Calculated properties

monoclinic HfO2, N-N pair (NO–NO), on the O site with 4 Hf neighbours at a mean 2.20 Å and the O site with 4 Hf neighbours at a mean 2.20 Å, net spin 0 μB at charge 0 and 1 μB at charge -1, in a metastable form at charge 0; DFT-HSE06 (remark: one charge is never the lowest (negative U)); trap level Et − Ev (0/-): 2.74 eV; trap depth Ec − Et (0/-): 2.98 eV
baddeleyite (ZrO2), Y-Y pair (YZr–YZr), charge 0, atom: O with 1 O at 1.49 Å, 1 Zr at 2.21 Å and 1 Y at 2.23 Å, 2.2 Å from the defect; PBEsol ΔSCF on r²SCAN geometries (remark: such values missed their lab check; less sure, as charge may have moved towards the hole); O 1s XPS chemical shift vs. the equivalent site in the defect-free crystal: 2.33 eV; O 1s binding energy minus its site-averaged value in the defect-free lattice: 2.11 eV
α-quartz GeO2, N-Hf pair (NO–HfGe), charge +1, spin 1, about C1 symmetry, nucleus: O with 1 Ge at 1.73 Å and 1 Hf at 1.90 Å, 2.88 Å from the atom with the most spin; DD-PBE0 on HSE06 geometries; Fermi contact hyperfine coupling a_iso of ¹⁷O: -1.19 MHz; ¹⁷O anisotropic hfi parameter (A∥ − a)/2: -1.27 MHz; CQ(¹⁷O): -4.83 MHz; site spin magnetisation (Voronoi-cell integration): 0.012 electrons
OsAl [Pm-3m], free-standing 0.96 nm diameter [111] nanowire, 28 atoms per repeat, as Al14Os14, 300 K, current along the wire; DFT-r2SCAN (remark: not checked against measurements; magnetic here, unlike the bulk, perhaps spuriously; functionals differ widely on its moments); ballistic conductance at -0.2 eV relative to the Fermi level: 5.90 G₀; ballistic conductance at -0.1 eV relative to the Fermi level: 6.50 G₀; ballistic conductance at +0.1 eV relative to the Fermi level: 6.52 G₀; ballistic conductance at +0.2 eV relative to the Fermi level: 5.39 G₀
dangling bond of Ge3≡Ge• type near the Ge(111)/GeO2 interface, 1.0 Å into the Ge from interface 1, total charge 0, reaction: Ge• + H2 → Ge-H + H; r²SCAN + harmonic transition-state theory (remark: one path at one site in one model; the released atom ends up bonded, not free; may include a change elsewhere in the stack; the reactants have a lower arrangement; only H's modes are counted; no tunnelling; not checked against measurements); deuterium kinetic isotope effect (kH/kD) on the forward rate constant at 125 °C: 4.1; deuterium kinetic isotope effect (kH/kD) on the forward rate constant at 400 °C: 2.7
amorphous indium gallium zinc oxide with an atomic ratio of In:Ga:Zn = 2:3:1, Zn atom (bonded to 4 O; 3.82 Å from the defect) at an O vacancy (charge +2; the missing O was bonded to 2 In and 2 Ga; nearest metals Ga at 2.4 Å, In at 2.5 Å, Ga at 2.6 Å, In at 2.9 Å and In at 3.6 Å); HSE06 on r²SCAN geometries (remark: such values missed their lab check; a learned potential made the glass); ⁶⁷Zn quadrupolar coupling constant C_Q: 14.1 MHz
aqueous scission of the silicon–germanium bond in SiH2(GeH3)-GeH3 (a molecular model for SiGe) by HF in the presence of H3O⁺, 3 further explicit waters, etchant at 1 mol/L, its parts already together, an alternative to the lowest path found, associative path; ωB97M-V/SMD//B3LYP-D4 (remark: this method missed its lab check; rough, as a constrained structure stands in for a saddle; ωB97M-V's barriers for Ge and SiGe are far above those from measured etch rates); Gibbs energy of activation at 25 °C taken as the largest increase from the reactants or any preceding minimum: 128.7 kJ/mol
Nb(110) slab, initially bare, with H surface coverage of 6.5 atoms per square nanometre, removal of one surface atom as Nb(g), 0.92 nm² cell; RPBE//r²SCAN+rVV10 (remark: not checked against measurements; an upper bound); removal energy at the easiest site found, with any ligands taken from the surface: 7.66 eV
amorphous ternary oxide containing indium and zinc in a mole ratio of 2 to 1, O atom (neighbours Zn at 1.94 Å (which has 4 O), In at 2.15 Å (6 O), Zn at 2.21 Å (5 O), In at 2.23 Å (5 O)), defect-free, quenched sample 4, 1 eV broadening, energy scale calibrated to ZnO's measured peak; r²SCAN with half a core hole (remark: such values missed their lab check; a learned potential made the glass); E_onset (O K-edge, σ = 0.25 Mb): 531.27 eV; intensity-weighted mean energy of the O K-edge absorption (528–548 eV): 538.48 eV; energy position of peak 1 of 4 in the O K-edge X-ray absorption near-edge structure: 533.1 eV; O K-edge XAS peak position (peak 2 of 4): 536.2 eV; O K-edge absorption peak energy (3rd of 4 peaks): 537.9 eV; X-ray absorption peak energy Ep (O K edge, 4th of 4 peaks): 542.7 eV
SiMe4 adsorbed on Si(100)-(2×1), with one NH2 and one H on each dimer, and every NH2 on the same side of the row, coverage 0.85 per nm², intact; r²SCAN+rVV10; adsorbate net charge from Bader analysis: 0.00 e; adsorbate-induced shift of the vacuum level: -0.20 eV
HfZrO4 [Cmmm], Rh dopant on a Zr site (RhZr); DFT-HSE06 (remark: less sure for a partly filled d or f shell; an unsure finite-size correction; the host's gap may be too narrow); trap level Et − Ev (3-/5-): 4.99 eV; trap depth Ec − Et (3-/5-): 0.37 eV
Al on Zr's site near the interface of amorphous ZrO2 on amorphous Al2O3, 0.7 Å into the amorphous ZrO2 from interface 1, at a site bonded to 7 O; DFT-HSE06 (remark: one site in one model; a metastable level; includes a wider rearrangement of the stack; not converged with the cell's size; this method missed its lab check; includes rebonding); configuration coordinate displacement ΔQ for the 0/-1 transition: 16.0 amu^½ Å